DFT results

| Compound | Space group | Theory | Remark | Excess enthalpy over a mechanical mixture of Pmmm Pb4S3Se and Pmmm Sn4S3Se [meV/atom] |
|---|---|---|---|---|
| Sn3PbS3Se | Pmmm | HSE | doubtful: it includes the strain energy of another functional's geometry | -1.047 |